DFT results

Q: What does PBEsol give for tetragonal LiAsSe$_2$ (P4/mmm, no. 123)?
A: The formation enthalpy is -0.5 eV per atom.

Q: What does LDA give for tetragonal CaCoO$_2$ (P4/mmm, no. 123) (+1.6% axial strain in the [100] direction)?
A: The magnetic moment per atom is 0.5 μB/atom.

Task: estimate the PBE result for InGa3As2Sb2 (Amm2).
Answer: theoretical energy gap 0.0 eV

Task: estimate the MS2 result for Cu3Au-type Pt$_3$Sn.
Answer: density of states N(E) averaged over approximately E$_F$ ± 0.2 eV 0.309 states/eV per atom and average electron speed at the Fermi level 3.046 10⁵ m/s

Task: estimate the LDA result for BeAu4S6 (R-3m).
Answer: density of states N(E) averaged over approximately E$_F$ ± 0.4 eV 0.339 states/eV per atom

Q: What does PBEsol give for a sheet of MgSc2Se4?
A: The theoretical energy gap is 1.4 eV.

Task: estimate the r2SCAN result for CaPb2 (P63/mmc).
Answer: atomic volume 32 A^3/atom

Q: What does MACE-MPA-0 (machine-learned potential) give for BaSc2ZrO6 (P21/c) (remark: without LO-TO splitting)?
A: The highest Γ-point phonon frequency is 788 1/cm.

Task: estimate the optB88-vdW result for rhombohedral AsGaSe$_2$Te (R3m, no. 160).
Answer: atomic volume 26 A^3/atom

Task: estimate the PBE+D3(BJ) result for trigonal In$_2$SeS (P3m1, no. 156) (33% unlike-species pairs, P3m1 ordering).
Answer: energy measured from that of the P-6m2 ordering with an unlike-pair fraction of 33% 0.012 meV atom⁻¹

Task: estimate the RPBE result for hexagonal BaPtSb (P-6m2, no. 187) (remark: doubtful).
Answer: average electron speed at the Fermi level 4.502 10⁵ m/s

Task: estimate the r2SCAN+D3(BJ) result for trigonal InGaSe$_2$ (P3m1, no. 156) (biaxially strained by -0.75% in the (0001) plane).
Answer: (0001) out-of-plane strain 0.505 %